Computed values

HfNiRhZn (I-4m2, No. 119) by r2SCAN meta-GGA => absorptive part of the interband relative permittivity at 3 eV 17, absorptive part of the interband relative permittivity at 5 eV 12
Ag5In2O6 (P-31m, No. 162) by r2SCAN meta-GGA => absorptive part of the interband relative permittivity at 0.5 eV 11, absorptive part of the interband relative permittivity at 0.75 eV 4.0, absorptive part of the interband relative permittivity at 1 eV 2.2, absorptive part of the interband relative permittivity at 1.25 eV 2.7, absorptive part of the interband relative permittivity at 1.5 eV 1.9, absorptive part of the interband relative permittivity at 2 eV 2.3